First-principles data

Within r2SCAN+U, Bi2Fe2O7 (Fd-3m) is found to have an absorption of a small sphere in water (400 to 700 nm) of 12 μm²/μm³ and an absorption of a small sphere in water (700 to 1350 nm) of 8.8 μm²/μm³.
Within r2SCAN+U+rVV10 shifted to the HSE06 gap, monoclinic CdMn2Br6 (C2/m) is found to have a refractive index at 589 nm (at 38° from c) of 1.98, a refractive index at 589 nm (along b) of 2.02 and a refractive index at 589 nm (at 50° from a) of 2.03.
Y4CBi2 (I4/mmm) was studied in r2SCAN+rVV10, where its plasma frequency equals 2.93 eV, its rms Fermi velocity equals 3.38 ×10⁵ m/s, its resistivity times mean free path equals 21.2 ×10⁻¹⁶ Ω m², its lowest plasma frequency equals 2.55 eV, its highest plasma frequency equals 3.10 eV and its resistivity times mean free path along best axis equals 19.2 ×10⁻¹⁶ Ω m².
Within r2SCAN, orthorhombic VNi4Ru (Cmcm) is found to have a width of hyperbolic range of 0.00 eV and a mean interband ε2 from 800 to 2500 nm of 74.